Calculated properties

When TiHfTaSe6 (P3m1) is calculated with rVV10, the D(E) averaged from about 0.2 eV below to about 0.2 eV above E_F is 0.402 states/eV per atom, the Hill-averaged shear modulus G_H is 24.54 GPa, the Hill-averaged Young's modulus is 60.75 GPa, the elastic stiffness coefficient c11 is 112.2 GPa, the elastic stiffness coefficient c12 is 25.80 GPa and the elastic stiffness coefficient c13 is 13.77 GPa. We ran LAK on Ta2W2Ru (I4/mmm) and found that its D(E) averaged from about 0.2 eV below to about 0.2 eV above E_F is 0.635 states/eV per atom. We ran HSE06 hybrid DFT on Au₅Tl (Cmmm) and found that its D(E) averaged from about 0.2 eV below to about 0.2 eV above E_F is 0.247 states/eV per atom. When HfTi₂NbN₄ (P3m1) is calculated with mBEEF, the D(E) averaged from about 0.2 eV below to about 0.2 eV above E_F is 0.431 states/eV per atom. We ran PBEsol+SOC on NbMoRh2Pt2Zn2 (C222) and found that its D(E) averaged from about 0.2 eV below to about 0.2 eV above E_F is 0.713 states/eV per atom. We ran GGA-PBEsol on MgCuZn₃O₅ (Imm2) and found that its D(E) averaged from about 0.2 eV below to about 0.2 eV above E_F is 0.293 states/eV per atom, its spin polarisation of the electronic states near the Fermi level is -74.78 % and its largest on-site spin moment is 0.576 μ_B. When BaSr4 (R-3m) is calculated with HSE06 hybrid DFT, the D(E) averaged from about 0.2 eV below to about 0.2 eV above E_F is 1.283 states/eV per atom. We ran HSE06 hybrid DFT on Ta3VW2C3 (P3m1) and found that its D(E) averaged from about 0.2 eV below to about 0.2 eV above E_F is 0.308 states/eV per atom. We ran r²SCAN+D3(BJ) on Zr3S5Te (P3m1) (at 3 GPa) and found that its D(E) averaged from about 0.2 eV below to about 0.2 eV above E_F is 0.201 states/eV per atom. When Au₅Al₃ (Cmmm) is calculated with v2-sregTM, the D(E) averaged from about 0.2 eV below to about 0.2 eV above E_F is 0.225 states/eV per atom. When Nb₂PtAl₃ (Cmmm) (+2% biaxial strain in the (001) plane) is calculated with BEEF-vdW, the D(E) averaged from about 0.2 eV below to about 0.2 eV above E_F is 0.428 states/eV per atom, the strain energy per atom is 9.340 meV/atom and the ⟨σ_∥⟩ (tension positive) is 4.154 GPa. When Ca₄Pd₄ZnHg (C2/m) is calculated with MS0, the D(E) averaged from about 0.2 eV below to about 0.2 eV above E_F is 0.411 states/eV per atom. We ran r2SCAN meta-GGA on Ag3Cu (Pm-3m) and found that its D(E) averaged from about 0.2 eV below to about 0.2 eV above E_F is 0.258 states/eV per atom. When TiS₂ (P4₂/mnm) (at 6 GPa) is calculated with vdW-DF3-opt2, the D(E) averaged from about 0.2 eV below to about 0.2 eV above E_F is 0.155 states/eV per atom. We ran AM05 on FePtNi (I4mm) (+2.4% biaxial strain in the (110) plane, other dimensions held) and found that its D(E) averaged from about 0.2 eV below to about 0.2 eV above E_F is 0.860 states/eV per atom, its Fermi velocity averaged over the Fermi surface is 3.827 10⁵ m/s, its spin polarisation of the electronic states near the Fermi level is -52.81 % and its largest on-site spin moment is 2.940 μ_B. We ran DFT-LDA on Mo₂Al₃ (Fdd2) and found that its D(E) averaged from about 0.2 eV below to about 0.2 eV above E_F is 0.692 states/eV per atom. When L21 MnCo₂Ge (at 10 GPa) is calculated with AM05, the D(E) averaged from about 0.2 eV below to about 0.2 eV above E_F is 0.310 states/eV per atom, the Fermi velocity averaged over the Fermi surface is 5.170 10⁵ m/s, the spin polarisation of the electronic states near the Fermi level is 87.99 % and the largest on-site spin moment is 2.933 μ_B. When MnCo2Ge (L21, Fm-3m) at ambient pressure is measured, the ordered moment is 3.6 μB (for Mn). We ran r²SCAN+rVV10 on LaTi2Ni (P4/mmm) (on the lattice of LaSc2Ni) and found that its D(E) averaged from about 0.2 eV below to about 0.2 eV above E_F is 1.870 states/eV per atom and its Fermi velocity averaged over the Fermi surface is 1.885 10⁵ m/s. We ran DFT-LDA on AgIBr₆ (Fm-3m) and found that its D(E) averaged from about 0.2 eV below to about 0.2 eV above E_F is 0.650 states/eV per atom, its Hill-averaged shear modulus G_H is 11.10 GPa, its Hill-averaged Young's modulus is 29.68 GPa, its elastic stiffness coefficient c11 is 74.06 GPa, its elastic stiffness coefficient c12 is 8.57 GPa and its elastic stiffness coefficient c44 is 4.26 GPa. When Ru₂CuNi (Pmm2) is calculated with GGA-PBEsol, the D(E) averaged from about 0.2 eV below to about 0.2 eV above E_F is 0.905 states/eV per atom, the Fermi velocity averaged over the Fermi surface is 3.521 10⁵ m/s, the Hill-averaged shear modulus G_H is 127.3 GPa, the Hill-averaged Young's modulus is 328.6 GPa, the Drude plasma energy ħω_p averaged over directions is 5.644 eV and the ⟨ρλ⟩ (orientational average) is 6.724 10⁻¹⁶ Ω m². We ran MS-PBEl on LaTiAs (P4/nmm) and found that its D(E) averaged from about 0.2 eV below to about 0.2 eV above E_F is 0.871 states/eV per atom. We ran DFT-LDA on SrAu₂MgGe (Imm2) and found that its D(E) averaged from about 0.2 eV below to about 0.2 eV above E_F is 0.469 states/eV per atom. We ran r2SCAN meta-GGA on BaAgGa3 (I4mm) (+2.4% biaxial strain in the (001) plane) (remark: doubtful) and found that its D(E) averaged from about 0.2 eV below to about 0.2 eV above E_F is 0.424 states/eV per atom and its strain energy per atom is 6.395 meV/atom. When AgCu (Pm-3m) (on the lattice of PdCu) is calculated with WC, the D(E) averaged from about 0.2 eV below to about 0.2 eV above E_F is 0.262 states/eV per atom and the Fermi velocity averaged over the Fermi surface is 13.36 10⁵ m/s.